Calculated properties

In4GaAlN6 (P3m1) | DFT (r2SCAN) | hole effective mass m_h* harmonically averaged over directions: 0.236 mₑ
Ca10 Cd1 Mg1 (I4/mmm, #139) | DFT (PBEsol) | electronic density of states near the Fermi level (within about 0.4 eV): 1.058 states/eV per atom | G_H: 11.30 GPa | Young's modulus (Voigt–Reuss–Hill average): 28.66 GPa | highest Γ-point phonon frequency of the simulation cell: 205.9 cm^-1 | mixing enthalpy with respect to P4/mmm Ca5Mg and P4/mmm Ca5Cd: 2.375 meV/atom | Poisson's ratio (Voigt–Reuss–Hill average): 0.268
O2 Si1 (I4/m, #87) | DFT (PBEsol) | minimum optical phonon frequency ω_min at the Γ point (imaginary modes negative): 229.3 cm^-1 | lattice thermal conductivity (κ_xx + κ_yy + κ_zz)/3 at 300 K: 51.16 W/m-K | κ_L (⊥ c, 300 K): 35.62 W/m-K | phonon thermal conductivity along the c-axis at 300 K: 82.25 W/m-K | average lattice thermal conductivity of the isotopically pure crystal at 300 K: 51.68 W/m-K [expt.: O2 Si1 (amorphous, vitreous silica): thermal conductivity = 1.4 W/(m K) (298 K); O2 Si1 (quartz, P3121): thermal conductivity = 7.44 W/(m K) (single crystal, in the basal plane, 255.4 K), thermal conductivity = 12 W/(m K) (along c, 323 K)]
Br1 Ca1 N1 Sr1 (P-3m1, #164), on the lattice of SrCaNI | DFT (r2SCAN) (remark: without LO-TO splitting) | highest-frequency Γ mode without LO–TO splitting: 433 cm^-1
Mg2 Ti3 (R-3m, #166) | PET-OMat-S (machine-learned potential) | minimum optical phonon frequency ω_min at the Γ point (imaginary modes negative): 143.9 cm^-1
Al5 As3 N2 (R3m, #160) | PET-OMat-S (machine-learned potential) (remark: without LO-TO splitting) | highest-frequency Γ mode without LO–TO splitting: 655 cm^-1
Ca1 Fe2 Ge4 Ir2 Sr1 (C222, #21) | DFT (r2SCAN) | magnetization M: 0.54 μB/atom
Al1 Ga1 Hf1 (Imma, #74) | optB86b-vdW | volume per atom: 16.8 A^3/atom